First-principles data

Crystal	Method	Remark	ΔrH(298 K) [eV]
reaction MoO2I2(g) + 2/3 NH3(g) → Mo(s) + 1/3 N2(g) + O2(g) + 2 HI(g)	ωB97M-V with measured sublimation enthalpies	this method missed its lab check	4.10